Calculated properties

When gaseous RhO(OH)⁺ (doublet, cation of: hydroxooxorhodium) is calculated with PBE0-D3(BJ)//ωB97X-D3(BJ), the ΔE_elec (quartet − doublet) is 0.30 eV. When gaseous ZrCl2⁻ (doublet, anion of: zirconium dichloride) is calculated with ωB97M-V//ωB97X-D3(BJ), the ΔE_elec (quartet − doublet) is 0.38 eV. We ran PBE0-D3(BJ)//ωB97X-D3(BJ) on gaseous MoOCl(NEt2)⁻ (doublet, anion of: chloro(diethylamido)oxomolybdenum) and found that its ΔE_elec (quartet − doublet) is 0.08 eV. When gaseous OsS2⁺ (doublet, cation of: osmium disulfide) is calculated with ωB97M-V//ωB97X-D3(BJ), the ΔE_elec (quartet − doublet) is 0.22 eV. We ran B2GP-PLYP-D3(BJ)//ωB97X-D3(BJ) on gaseous Ni(NMe2)2⁺ (doublet, cation of: bis(dimethylamido)nickel) (remark: a ground state's spin is unsure) and found that its ΔE_elec (quartet − doublet) is 0.12 eV. When gaseous IrCl2(OH)⁺ (doublet, cation of: dichloro(hydroxo)iridium) is calculated with r2SCAN-D4//ωB97X-D3(BJ), the ΔE_elec (quartet − doublet) is 0.38 eV. We ran PBE0-D3(BJ)//ωB97X-D3(BJ) on gaseous CoH(chd)⁺ (doublet, rearranged, cation of: (1,3-cyclohexadiene)hydridocobalt) and found that its ΔE_elec (quartet − doublet) is 0.22 eV. We ran r2SCAN-D4//ωB97X-D3(BJ) on gaseous Hf(MeCp)Me⁻ (doublet, anion of: methyl(methylcyclopentadienyl)hafnium) and found that its ΔE_elec (quartet − doublet) is 0.26 eV. When gaseous Co(CO) (name: carbonylcobalt) is calculated with PBE0-D3(BJ)//ωB97X-D3(BJ), the ΔE_elec (quartet − doublet) is 0.18 eV. When gaseous NiCl2(NH3)⁺ (doublet, cation of: amminedichloronickel) is calculated with r2SCAN-D4//ωB97X-D3(BJ) (remark: a ground state's spin is unsure), the ΔE_elec (quartet − doublet) is -0.57 eV. We ran r2SCAN-D4//ωB97X-D3(BJ) on gaseous W(CO)(N2)⁻ (doublet, anion of: carbonyl(dinitrogen)tungsten) and found that its ΔE_elec (quartet − doublet) is 0.25 eV. We ran PBE0-D3(BJ)//ωB97X-D3(BJ) on gaseous MnCl(CO)3⁻ (doublet, anion of: tricarbonylchloromanganese) and found that its ΔE_elec (quartet − doublet) is 0.36 eV.